Compound, Space group, System, Method, Remark, Cell volume per atom [Å3/atom]
Mg3Al2N4, C2/c, +1% biaxial strain in the (100) plane, DFT-PBE, -, 11.1
ordered Mg0.2Cd0.6Zn0.2Te, Cm, -, DFT-r2SCAN, -, 33.5
HfZr2Se6, Immm, -, MACE-MPA-0 (machine-learned potential), doubtful: it relaxed to a cell whose proportions differ from the given one's by over 8%, 23.2
ordered LiTa0.5Nb0.5O3, R3, +1.5% (0001) biaxial strain, DFT-PBE, -, 11.1